Calculated properties

We ran DFT-r2SCAN on a (100)-oriented surface of L21 Ni2MgSb (terminated by 2 Ni, with MgSb beneath and, on the other side, MgSb-terminated, with 2 Ni beneath) and found that its mean surface energy γ is 1.24 J m⁻² and its mean direction-averaged surface stress (tensile positive) is 0.6 N/m.